Mg3Pt3Zn2 (P63/mcm), Ga substituting for Zn, 1 in 8 by GAM (remark: doubtful) → substitution energy -0.47 eV
stannite CuInS₄Zn₂ (I-42m), (100) surface plane, 10.8 Å thick layer by LDA (remark: doubtful: it includes the strain energy of another functional's geometry) → surface energy 1.21 J/m²
tetragonal GeInZr₄ (P4/mcc) by LDA (remark: doubtful: it includes the strain energy of another functional's geometry) → energy of formation -0.50 eV per atom
hexagonal CHfNbSn (P6₃mc), (11-20) surface plane, 8.1 Å thick layer by r2SCAN → density of states within about 0.2 eV of the Fermi level 0.468 states/eV per atom
CoPd4 (C2/m) by PBEsol (remark: doubtful: it relaxed to a cell whose proportions differ from the given one's by over 8%) → volume 13.9 Å³ per atom
tetragonal BaPdSn₃ (I4mm), neutral native palladium interstitial, supercell size: 25 atoms by r2SCAN → largest shift of a host atom 0.346 Å
triclinic Mg₄Pb₄S₃Se₄Te (P1) by HSE06 → volume 24.5 Å³ per atom
La3NiSn (P63/mmc) by r2SCAN+rVV10 → energy of formation -0.50 eV per atom
rhombohedral Cd₄O₅Zn (R3m) by vdW-DF-C09 (remark: doubtful: it includes the strain energy of another functional's geometry) → energy of formation -1.22 eV per atom
trigonal AgCl₆FrSn (P312) by PET-MAD-S 1.6+D3(BJ) (machine-learned potential) → energy of formation -1.34 eV per atom
Ge11SiC4 (Pm), neutral Ge vacancy (site 5 of 11), 48-atom cell by r2SCAN → mean outward shift of the defect site's first shell of neighbours -0.575 Å, largest shift of a host atom 1.900 Å
orthorhombic GaIn₃P₃Sb (Amm2), neutral native gallium interstitial, 32-atom supercell, elemental reference states by SOGGA (remark: doubtful: it includes the strain energy of another functional's geometry) → defect formation energy 1.76 eV
tetragonal BaCaN₂Zn (I4mm) by HSE06 (remark: doubtful) → hole mass (harmonic mean over directions) 0.695 m_e
monoclinic C₆NbTi₅ (C2/m), (010) surface plane, 4.6 Å thick layer by v2-sregTM → work function 4.03 eV
cubic C₆Cr₂₃ (Fm-3m), substitutional boron impurity at the carbon site, substitution level 1/6 by HSE06 → density of states within about 0.4 eV of the Fermi level 0.506 states/eV per atom
tetragonal dizirconium silicide (I4/mcm), substitutional tungsten impurity at the zirconium site, substitution level 1/16 by r2SCAN → density of states within about 0.4 eV of the Fermi level 0.469 states/eV per atom
cubic Pt₂Pu (Fd-3m), neutral plutonium-on-platinum antisite defect, Pt-rich limit, 24-atom supercell by GAM (remark: doubtful: it includes the strain energy of another functional's geometry) → defect formation energy 3.83 eV
tetragonal Ge₂PtTi₂ (P4/mbm) by HSE06 → bulk modulus 169 GPa
tetragonal Pt₄Rh₄W (I4/mmm), (001) surface plane, 5.8 Å thick layer by r2SCAN → mean distance to the nearest neighbour 2.659 Å, distance between the film's outermost nuclei 3.838 Å, shortest distance between two atoms 2.589 Å
hexagonal B₂BaPt₈Sr (P6/mmm) by PBEsol → density of states within about 0.4 eV of the Fermi level 0.511 states/eV per atom
tetragonal CaLa₂Zn (P4/mmm), neutral calcium-site vacancy, supercell size: 32 atoms by r2SCAN → density of states within about 0.4 eV of the Fermi level 1.114 states/eV per atom
cubic mercury difluoride, (110) surface plane, 21.5 Å thick layer by BEEF-vdW → electron affinity 6.45 eV
YScSb2 (Pmmn), (100) surface, 8.4 Å film by MGGAC → work function 4.18 eV
cubic Bi₃LiO₁₂Sr₄ (Im-3m) by HSE06 → energy of formation -1.77 eV per atom
nickel monoselenide, thin (110)-oriented layer, approx. thickness 9 Å, S instead of the outermost Se by HSE06 → theoretical band gap 0.00 eV
cubic BCo₆Sn₂ (Fm-3m) by PBEsol+DMFT → largest lasting moment of a d shell in the paramagnet 0.334 μB, largest instantaneous moment of a d shell 1.442 μB, mass enhancement of the quasiparticles 1.676
zinc-blende aluminium nitride, substitutional zinc impurity at the aluminum site, substitution level 1/27 by PBEsol → substitution energy 4.50 eV
monoclinic Cs₂Se₄SrZn₂ (C2/m), (110) surface plane, 12.2 Å thick layer by HSE12s → electron affinity 2.57 eV
tetragonal AgAl₂LiSe₄ (I-42m) by HSE06 → theoretical widest gap near the Fermi level 2.559 eV, theoretical gap between filled and empty levels 2.559 eV
PtPd2Tl (P4/mmm) by MACE-MPA-0 (machine-learned potential) → volume 17.4 Å³ per atom
tetragonal Ag₄Cu₃ (I4mm) by PBEsol → volume 14.4 Å³ per atom
ZrIrSi (Pnma), (100) surface, 13.0 Å film by vdW-DF2 → density of states within about 0.2 eV of the Fermi level 0.673 states/eV per atom